DFT results

- Sc₄Zn₆SiGe (No. 42): HSE06 formation energy per atom -0.49 eV per atom
- Ba₂TiSe₄, (100) slab, about 7 Å thick (on the ordered crystal's own axes): vdW-DF3-opt1 (remark: doubtful: the smearing may have much effect on the result) E_vac − E_CBM 4.30 eV
- wolframite-type magnesium molybdate, substitutional P on the O site (next to 1 Mg and 2 Mo), 6.25% P: GGA-PBEsol total magnetization of the cell 0.999 Bohr magnetons, largest local magnetic moment (spin contribution) 0.377 Bohr magnetons
- Mg4ZnIn5 (P4/mmm), (101) surface, 12.6 Å film: HISS theoretical electronic band gap 0.00 eV
- RbNaMgO₂, (001) slab, about 9 Å thick (on the ordered crystal's own axes), with Cs for the outermost Rb: rVV10 E_vac − E_CBM 1.93 eV
- ordered ScAs₀.₂₅Sb₀.₇₅ (No. 65), neutral Sb antisite on the As site, 32-atom cell, from the pure elements: HSE06 (remark: doubtful: it includes the strain energy of another functional's geometry) defect formation energy 0.76 eV
- BaSrGe3 (Cmcm), (100) surface, 9.7 Å film: HISS (remark: doubtful: it includes the strain energy of another functional's geometry) γ_surf 0.76 J/m2
- BaScAu (P4/nmm): r²SCAN average volume per atom 30.1 Å3/atom